Relaxed structures from a DFT study of an O vacancy holding one H in amorphous In-Sb oxide (In:Sb = 5:1)

They can include metastable forms and reference structures, such as a clean host or a free molecule. Learned potentials proposed many of the starting structures, and made any amorphous part.

A periodic cell (HIn50O99Sb10, charge +1), relaxed in HSE06:
160
Lattice="12.8033 0 0 0 12.8033 0 0 0 12.8033" pbc="T T T"
In 7.03 1.272 0.057
In 12.761 2.969 0.228
O 9.038 9.743 0.298
O 4.295 4.635 0.422
O 12.117 10.657 0.351
Sb 1.207 11.153 0.693
O 4.204 7.3 0.975
O 3.065 11.989 0.97
In 3.571 2.754 1.111
O 5.172 10.327 1.124
O 7.516 12.336 1.131
O 1.621 2.252 1.196
In 11.571 6.046 1.278
In 2.113 7.962 1.328
O 7.813 7.476 1.46
O 12.772 7.915 1.495
O 5.506 2.256 1.583
O 8.136 2.344 1.621
O 10.069 4.666 1.704
O 11.797 1.974 1.767
O 6.769 4.834 1.779
O 0.475 5.065 1.792
In 11.027 12.033 1.807
In 5.934 8.484 1.893
O 0.379 12.26 2.148
O 1.977 10.019 2.201
In 4.646 5.611 2.304
In 9.092 9.077 2.28
In 10.012 2.726 2.473
O 10.294 7.307 2.549
Sb 3.965 11.043 2.476
In 8.618 5.892 2.624
Sb 6.773 3.086 2.838
O 2.999 4.398 2.847
O 10.688 10.246 2.875
In 0.846 1.74 3.039
O 9.722 0.313 3.093
O 2.483 6.955 3.16
O 7.352 9.732 3.205
In 7.447 12.537 3.18
O 5.279 12.251 3.26
In 11.858 8.366 3.436
O 4.431 9.438 3.412
Sb 1.338 5.332 3.456
O 5.535 7.023 3.489
O 8.27 3.99 3.787
O 3.012 1.953 3.918
O 5.476 4.201 3.935
O 2.883 11.869 3.891
O 6.788 1.581 4.009
O 0.484 3.602 3.972
In 0.928 11.281 4.016
O 0.012 6.546 4.275
O 8.114 6.808 4.509
O 0.036 0.513 4.599
O 10.624 2.715 4.574
In 3.842 7.9 4.609
In 4.317 0.585 4.729
O 12.696 9.724 4.734
In 3.617 3.711 4.822
In 10.507 0.578 4.968
O 10.527 8.158 5.25
In 6.972 9.854 5.234
O 7.463 11.848 5.171
O 2.079 5.139 5.34
In 6.398 5.781 5.297
In 12.11 3.751 5.634
In 8.828 3.329 5.738
O 4.598 6.498 5.944
O 2.368 8.274 5.996
O 9.783 5.251 6.166
In 0.817 6.925 6.24
Sb 9.101 7.231 6.157
In 11.163 9.849 6.25
O 1.47 11.353 6.239
H 2.369 11.771 6.21
O 9.045 1.349 6.257
O 6.886 3.903 6.345
O 5.267 9.63 6.343
O 11.044 11.934 6.311
O 2.973 0.481 6.427
In 0.902 0.682 6.503
O 5.455 1.44 6.48
O 8.408 9.067 6.601
In 7.315 0.329 6.801
O 0.761 2.723 6.824
O 4.061 3.829 6.889
O 12.4 5.404 6.907
O 7.527 6.536 7.001
O 12.704 8.593 7.3
In 1.687 9.673 7.399
O 10.983 3.384 7.501
In 2.023 4.225 7.522
Sb 5.774 3.057 7.712
In 3.898 6.996 7.803
O 10.194 7.15 7.873
Sb 10.716 5.266 7.974
O 2.015 6.184 8.061
Sb 4.692 10.445 8.07
In 3.923 0.528 8.22
O 8.402 11.893 8.218
O 12.646 0.473 8.289
O 10.492 10.105 8.275
O 5.73 12.292 8.34
In 10.457 12.39 8.289
O 7.191 1.819 8.445
O 3.291 8.904 8.527
In 8.376 9.687 8.783
In 12.274 2.493 8.931
O 5.528 6.95 8.938
O 4.463 2.364 9.004
In 7.422 6.104 9.035
O 6.488 4.225 9.096
O 6.172 9.783 9.099
O 9.182 4.792 9.152
In 11.931 8.844 9.222
O 10.297 1.581 9.254
O 0.847 10.358 9.317
O 1.229 3.547 9.428
O 11.728 5.335 9.628
O 2.472 0.662 9.73
In 7.149 12.469 9.89
In 8.126 2.95 9.981
O 8.051 7.931 9.978
In 0.616 12.361 10.037
In 2.978 2.793 10.412
O 3.745 10.86 10.441
O 11.164 12.213 10.361
O 0.494 7.773 10.508
In 5.744 8.242 10.531
In 2.354 9.301 10.543
In 0.89 5.667 10.656
O 2.943 4.926 10.768
O 8.202 10.848 10.758
O 10.91 9.226 10.938
O 8.445 0.896 11.034
O 3.719 7.829 11.008
Sb 10.424 1.186 11.175
O 12.305 1.812 11.188
In 10.348 5.096 11.292
O 9.819 3.04 11.479
O 6.808 2.922 11.642
O 5.635 6.189 11.574
In 3.651 12.536 11.634
O 8.374 5.706 11.675
In 10.097 10.932 11.725
O 5.902 12.551 11.653
O 1.388 12.235 11.928
O 3.647 1.793 12.044
O 12.338 4.737 12.116
Sb 3.771 6.188 12.063
In 8.558 7.806 12.141
In 12.261 8.54 12.338
O 6.594 8.812 12.309
O 10.693 6.97 12.387
In 6.723 4.731 12.496
O 1.587 9.459 12.518
O 1.934 6.492 12.585
In 6.892 10.828 12.635
O 10.318 0.043 12.772

A periodic cell (HIn50O99Sb10, charge +1), relaxed in r2SCAN:
160
Lattice="12.8033 0 0 0 12.8033 0 0 0 12.8033" pbc="T T T"
O 10.262 0.035 0.029
In 6.984 10.895 0.01
In 0.004 2.895 0.217
O 4.298 4.749 0.272
O 12.106 10.649 0.32
O 9.062 9.802 0.362
Sb 1.197 11.171 0.711
O 4.24 7.361 0.834
In 3.532 2.887 1.03
O 5.131 10.449 1.11
O 3.026 12.15 1.134
O 7.504 12.5 1.206
O 1.637 2.183 1.274
In 11.616 6.015 1.28
In 2.156 7.991 1.281
O 0.022 7.908 1.443
O 5.488 2.283 1.489
O 8.128 2.586 1.459
O 7.856 7.557 1.47
O 6.698 4.947 1.643
O 11.815 1.881 1.742
O 0.558 5.051 1.703
O 10.097 4.657 1.779
In 5.921 8.529 1.815
In 11.035 12.072 1.846
O 2.087 10.003 2.122
In 4.51 5.653 2.25
O 0.371 12.212 2.211
In 9.155 9.116 2.329
In 10.01 2.628 2.361
O 10.338 7.314 2.53
In 8.635 5.975 2.586
Sb 3.945 11.07 2.556
Sb 6.74 3.225 2.704
O 2.933 4.233 2.815
O 10.76 10.28 2.939
O 7.391 9.973 3.031
O 9.678 0.366 3.052
O 2.609 6.831 3.064
In 0.837 1.787 3.16
In 7.346 12.561 3.26
Sb 1.305 5.284 3.435
O 5.589 7.005 3.384
In 11.9 8.35 3.406
O 4.503 9.419 3.377
O 5.146 12.425 3.355
O 5.338 4.135 3.748
O 0.228 3.67 3.937
O 7.957 4.417 3.877
O 7.223 1.821 3.955
O 2.821 11.693 4.075
O 0.053 6.57 4.249
In 0.792 11.367 4.157
O 2.704 1.88 4.439
O 10.326 2.763 4.51
O 8.123 7.234 4.463
O 12.716 0.581 4.647
In 3.958 7.824 4.624
O 0.117 9.538 4.651
In 3.632 3.733 4.876
In 10.46 0.617 4.956
In 4.04 0.386 5.06
In 6.517 5.798 5.101
In 7.17 9.723 5.06
O 7.206 11.792 5.228
O 2.002 5.103 5.297
O 10.603 8.281 5.297
In 8.4 3.059 5.532
In 11.794 3.853 5.573
O 4.54 6.048 5.705
O 2.492 8.404 5.939
O 5.56 8.711 5.924
O 9.849 5.384 6.066
Sb 9.151 7.334 6.149
In 0.914 7.029 6.218
In 11.451 9.965 6.227
O 10.601 11.833 6.181
O 8.953 1.247 6.331
O 5.401 1.496 6.304
O 6.655 3.921 6.268
O 0.567 11.364 6.348
In 0.963 0.613 6.635
O 8.369 9.106 6.697
O 0.487 2.643 6.799
O 2.932 12.685 6.825
In 7.181 0.257 6.912
O 7.542 6.504 6.907
O 3.746 3.747 7
O 12.421 5.429 6.952
H 4.917 10.931 6.953
In 1.734 9.951 7.183
O 0.043 8.625 7.325
In 1.594 4.268 7.394
O 10.821 3.43 7.489
Sb 5.543 3.009 7.649
Sb 5.085 9.394 7.681
In 4.154 5.999 7.756
O 2.114 6.186 7.946
Sb 10.597 5.304 7.963
O 10.118 7.206 7.952
In 10.393 12.422 8.206
O 12.385 0.475 8.277
O 7.165 2.15 8.318
O 10.582 10.148 8.277
O 8.38 11.894 8.325
O 3.301 9.473 8.424
O 5.75 12.485 8.397
O 5.321 7.586 8.489
In 3.781 0.107 8.72
O 5.672 4.764 8.658
In 8.537 9.703 8.821
In 12.162 2.505 8.875
In 7.319 6.123 8.923
O 4.446 2.182 9.048
O 8.951 4.767 9.092
O 6.29 9.916 9.104
In 12.009 8.915 9.218
O 10.159 1.696 9.337
O 1.024 3.721 9.428
O 0.82 10.48 9.386
O 2.027 0.995 9.503
O 11.536 5.302 9.659
In 8.282 2.83 9.915
O 7.931 7.889 9.957
In 7.022 12.287 9.973
In 0.483 12.493 10.124
In 2.869 2.876 10.216
O 3.589 11.446 10.355
O 11.057 12.239 10.374
O 0.429 7.734 10.48
In 2.458 9.631 10.452
O 2.958 5.056 10.564
In 0.803 5.655 10.6
In 5.846 8.357 10.566
O 3.771 8.069 10.915
O 10.816 9.161 10.922
O 8.186 10.769 10.852
O 8.377 0.847 11.051
Sb 10.382 1.165 11.24
O 12.288 1.746 11.186
O 5.613 6.246 11.234
O 6.791 3.007 11.431
In 10.303 5.061 11.394
O 9.798 3.005 11.656
O 8.365 5.76 11.742
In 10.138 10.916 11.758
O 5.872 12.58 11.79
Sb 3.752 6.313 11.888
O 3.53 1.969 11.954
O 1.378 12.357 12.015
In 3.689 12.702 11.98
O 12.332 4.69 12.123
In 8.628 7.848 12.173
In 12.292 8.521 12.283
In 6.637 4.788 12.374
O 10.702 6.958 12.422
O 6.616 8.861 12.397
O 1.633 9.54 12.421
O 1.937 6.552 12.483
In 7.038 1.377 12.791

A periodic cell (HIn50O99Sb10, charge +1), relaxed in HSE06:
160
Lattice="12.8033 0 0 0 12.8033 0 0 0 12.8033" pbc="T T T"
O 10.281 0.027 0.021
In 6.978 10.883 0.005
In 12.799 2.862 0.206
O 4.269 4.764 0.291
O 9.047 9.784 0.347
O 12.114 10.642 0.317
Sb 1.193 11.159 0.709
O 4.23 7.366 0.836
In 3.527 2.903 1.024
O 5.158 10.44 1.14
O 3.039 12.12 1.116
O 7.497 12.482 1.214
O 1.631 2.227 1.291
In 11.601 6.031 1.302
In 2.143 7.994 1.294
O 5.482 2.291 1.466
O 8.133 2.566 1.465
O 7.852 7.544 1.466
O 0.011 7.934 1.45
O 6.698 4.935 1.612
O 0.541 5.112 1.745
O 11.821 1.923 1.763
O 10.091 4.663 1.788
In 5.92 8.525 1.831
In 11.035 12.053 1.846
O 2.097 10.004 2.099
In 4.495 5.668 2.247
O 0.363 12.186 2.198
In 9.142 9.103 2.311
In 10.011 2.639 2.373
O 10.336 7.32 2.544
In 8.636 5.971 2.586
Sb 3.941 11.065 2.551
Sb 6.728 3.233 2.665
O 2.913 4.274 2.819
O 10.725 10.269 2.908
O 9.707 0.364 3.055
O 2.606 6.854 3.074
O 7.385 9.908 3.06
In 0.832 1.848 3.179
In 7.319 12.574 3.256
O 5.582 7.007 3.372
In 11.89 8.37 3.413
O 4.473 9.418 3.371
O 5.137 12.407 3.362
Sb 1.302 5.325 3.457
O 5.331 4.136 3.711
O 7.945 4.391 3.842
O 7.18 1.823 3.914
O 0.219 3.714 3.966
O 2.82 11.706 4.054
In 0.801 11.406 4.165
O 0.077 6.621 4.277
O 2.733 1.907 4.383
O 10.316 2.755 4.52
O 8.148 7.163 4.46
O 12.738 0.598 4.646
In 3.955 7.838 4.624
O 0.059 9.607 4.638
In 3.629 3.752 4.845
In 4.031 0.413 5.04
In 10.454 0.61 4.959
In 6.524 5.787 5.079
In 7.171 9.744 5.084
O 7.226 11.8 5.219
O 2.01 5.114 5.297
O 10.585 8.295 5.309
In 8.342 3.006 5.471
In 11.773 3.852 5.592
O 4.562 6.073 5.68
O 2.476 8.388 5.938
O 5.539 8.762 5.927
O 9.88 5.39 6.078
Sb 9.158 7.312 6.143
O 6.647 3.912 6.237
In 0.917 7.009 6.249
In 11.447 9.964 6.238
O 10.674 11.866 6.217
O 8.917 1.232 6.29
O 5.419 1.483 6.311
O 0.629 11.367 6.357
In 0.956 0.609 6.652
O 8.359 9.078 6.693
O 0.492 2.637 6.798
O 2.947 12.783 6.818
In 7.178 0.245 6.926
O 7.544 6.495 6.88
O 3.767 3.75 6.954
O 12.424 5.42 6.972
H 4.94 10.948 6.992
In 1.73 9.916 7.183
O 0.038 8.624 7.333
In 1.605 4.25 7.387
O 10.838 3.431 7.507
Sb 5.545 3.014 7.626
In 4.173 6.002 7.711
Sb 5.084 9.403 7.694
O 2.145 6.153 7.927
O 10.096 7.18 7.948
Sb 10.597 5.295 7.972
In 10.411 12.396 8.238
O 12.405 0.473 8.306
O 7.158 2.176 8.314
O 10.579 10.127 8.281
O 8.391 11.885 8.324
O 3.304 9.502 8.421
O 5.767 12.504 8.43
O 5.3 7.596 8.469
O 5.678 4.777 8.614
In 3.797 0.137 8.709
In 8.53 9.689 8.816
In 12.165 2.499 8.876
In 7.34 6.113 8.878
O 4.429 2.218 9.02
O 8.941 4.751 9.066
O 6.292 9.895 9.108
In 12.032 8.931 9.237
O 10.168 1.669 9.336
O 1.027 3.707 9.419
O 0.836 10.468 9.415
O 2.052 0.984 9.537
O 11.512 5.271 9.672
In 8.292 2.822 9.907
O 7.915 7.865 9.939
In 7.042 12.275 9.985
In 0.504 12.487 10.137
In 2.867 2.876 10.221
O 3.601 11.476 10.357
O 11.064 12.23 10.383
O 0.378 7.683 10.488
In 2.502 9.668 10.468
O 2.915 5.043 10.623
In 0.782 5.631 10.628
In 5.846 8.319 10.558
O 8.201 10.763 10.846
O 3.772 8.067 10.916
O 10.846 9.172 10.932
O 8.389 0.84 11.051
Sb 10.384 1.15 11.233
O 12.278 1.732 11.199
O 5.578 6.229 11.249
O 6.824 3.002 11.442
In 10.31 5.053 11.417
O 9.809 2.993 11.622
O 8.373 5.755 11.743
In 10.142 10.904 11.764
O 5.886 12.574 11.797
Sb 3.732 6.322 11.907
O 3.516 1.972 11.959
O 1.38 12.348 12.026
In 3.691 12.716 11.981
O 12.336 4.664 12.139
In 8.61 7.83 12.183
In 12.299 8.508 12.284
In 6.639 4.789 12.352
O 10.699 6.948 12.434
O 6.615 8.856 12.377
O 1.63 9.547 12.409
O 1.931 6.582 12.498
In 7.054 1.365 12.792

A periodic cell (In50O100Sb10), relaxed in r2SCAN:
160
Lattice="12.8033 0 0 0 12.8033 0 0 0 12.8033" pbc="T T T"
O 10.326 0.056 0.028
In 0.174 3.071 0.336
O 9.074 9.782 0.349
O 12.037 10.461 0.283
O 4.296 4.596 0.558
O 4.263 7.198 0.82
Sb 1.11 10.966 0.754
In 3.746 2.612 1.008
O 7.618 12.459 1.015
O 3.124 11.568 1.05
O 1.787 2.114 1.217
In 2.201 7.872 1.345
O 5.711 2.152 1.386
O 8.316 2.512 1.366
O 0.053 7.686 1.409
O 5.616 10.268 1.419
In 11.751 5.943 1.452
O 7.893 7.594 1.467
O 6.925 4.932 1.634
In 5.888 8.215 1.644
O 11.771 2.088 1.74
O 10.086 4.821 1.719
O 0.624 4.719 1.791
In 11.298 0.031 1.851
O 0.477 12.357 1.982
In 9.182 9.127 2.31
O 1.248 9.83 2.333
In 4.479 5.534 2.479
Sb 4.151 10.888 2.542
In 10.023 2.904 2.552
Sb 6.93 3.144 2.615
In 8.627 6.042 2.7
O 10.394 7.556 2.676
O 3.865 9.011 2.867
O 2.538 6.642 3.048
O 9.731 0.406 3.07
In 7.535 12.562 3.052
In 1.268 1.627 3.158
O 2.982 4.108 3.22
O 7.933 10.357 3.277
O 5.641 6.983 3.417
In 12.242 8.328 3.391
O 5.394 12.053 3.454
O 5.491 3.992 3.576
Sb 1.315 5.085 3.58
O 8.314 4.167 3.708
O 3.291 1.469 3.838
O 7.188 1.69 3.84
O 12.479 6.152 3.877
O 11.58 10.287 3.956
In 0.798 11.087 4.042
O 2.892 11.406 3.954
O 0.539 3.365 4.162
O 0.259 0.372 4.423
O 10.397 2.744 4.632
O 8.262 7.17 4.589
In 3.207 8.021 4.66
O 1.109 8.518 4.732
In 4.099 3.11 4.79
In 9.789 0.707 5.119
In 4.109 12.754 5.069
O 7.985 12.27 5.214
In 7.429 10.3 5.275
O 1.7 5.508 5.495
In 6.275 6.688 5.481
O 11.064 8.03 5.578
In 11.935 3.608 5.675
In 8.388 3.632 5.759
O 6.048 8.972 5.934
O 4.26 6.741 5.951
In 0.248 7.051 6.026
O 6.496 4.478 6.146
In 11.23 10.216 6.096
O 5.303 1.864 6.231
O 9.693 5.367 6.237
Sb 9.306 7.387 6.248
O 3.373 9.44 6.224
O 0.499 11.058 6.202
O 5.519 11.584 6.268
O 10.994 12.394 6.335
In 0.604 0.426 6.464
O 8.671 1.758 6.507
O 8.932 9.357 6.497
O 2.7 0.306 6.582
O 3.76 4.063 6.628
In 7.024 0.531 6.862
O 0.563 2.568 6.878
O 12.323 5.335 6.969
O 7.634 6.953 7.195
In 1.756 4.264 7.35
Sb 4.982 9.945 7.303
O 0.432 8.464 7.537
In 1.796 10.075 7.456
O 10.848 3.359 7.557
Sb 5.436 3.485 7.573
Sb 10.627 5.227 8.049
In 3.919 6.526 8.019
O 10.308 7.196 8.056
O 10.735 10.242 8.224
O 8.464 12.01 8.196
In 3.869 0.344 8.267
O 7.073 2.788 8.26
O 3.595 10.953 8.287
O 12.651 0.41 8.444
O 4.774 8.342 8.443
In 10.498 12.465 8.379
O 2.017 5.979 8.495
O 5.875 0.34 8.596
O 5.514 5.234 8.597
O 4.152 2.52 8.722
In 8.558 9.783 8.729
O 6.388 10.263 8.756
In 12.28 2.487 8.901
O 8.964 4.773 9.043
In 7.372 6.177 9.2
In 11.99 8.771 9.15
O 10.307 1.658 9.352
O 1.193 3.486 9.445
O 0.955 10.315 9.497
O 11.628 5.205 9.702
O 2.568 0.465 9.911
In 8.33 2.825 9.874
O 7.8 8.1 9.891
In 7.119 12.223 9.885
In 0.625 12.338 10.175
In 2.957 2.612 10.393
In 5.518 8.881 10.4
In 1 5.559 10.506
O 0.473 7.696 10.546
O 11.191 12.234 10.456
O 3.721 7.527 10.629
In 2.298 9.079 10.663
O 10.785 9.073 10.85
O 8.352 10.759 10.774
O 2.984 4.65 10.909
O 8.48 0.857 10.968
O 3.989 10.295 11.031
Sb 10.488 1.221 11.283
O 12.38 1.781 11.324
O 6.841 2.981 11.395
O 8.394 5.819 11.443
O 5.681 6.032 11.358
In 10.416 5.102 11.479
O 9.827 3.067 11.559
In 3.72 12.292 11.678
O 5.928 12.38 11.672
In 10.267 10.885 11.809
O 3.802 1.601 12.004
Sb 3.844 6.043 11.986
In 8.588 7.904 12.01
O 1.487 12.042 12.009
O 12.427 4.794 12.154
O 6.567 8.804 12.222
In 12.205 8.368 12.301
In 6.859 4.729 12.415
O 2.023 6.465 12.495
O 10.616 6.947 12.557
O 1.638 9.297 12.626
In 7.08 1.31 12.674
In 7.064 10.808 12.721
